Calculated properties

Interstitial N in zinc-blende InP (F-43m) was studied in r2SCAN+rVV10 with HSE06 band edges (remark: a lower state may be missing; a charge may not be stable), where its highest stable charge equals 2 e.
Within DD-RSH-CAM, B on the Se site (B_Se) in Zn7MgSe8 (F-43m) (ordered-alloy host, Wyckoff position 16e, coordinated by 4 Zn atoms (mean bond length 2.47 Å)) (remark: a further charge may be stable) is found to have a highest stable charge of 3 e and a lowest stable charge of -2 e.
Within DD-RSH-CAM, N on the S site (N_S) in galena (PbS) (Fm-3m) (remark: this method missed its lab check) is found to have a highest stable charge of 0.00 e and a lowest stable charge of -1 e.
Within DD-RSH-CAM, N on P's site in InAlP2 (P-4m2) is found to have a highest stable charge of 0.00 e and a lowest stable charge of -1 e.
Within DFT-HSE06, Nb on the Zn site (Nb_Zn) in ZnMgSe2 (P-4m2) (ordered alloy) (remark: a charge may not be stable) is found to have a highest stable charge of 3 e.